First-principles data

Compound	System	Theory	d_min(Ga–In) reached in the cell [Å]	In–In distance of closest approach in the simulation cell [Å]
GaInAs₂	Ga primary knock-on atom (PKA), CuAu-ordered zinc blende structure, bonded to 4 As, 144-atom cell at 0 K, kicked about 3° off [-1-1-1], 68° from pointing at a bonded neighbour, on a line that passes 2.2 Å from the In atom 3.5 Å ahead, one trajectory after a recoil of 7.57 eV	r2SCAN molecular dynamics	2.58	3.49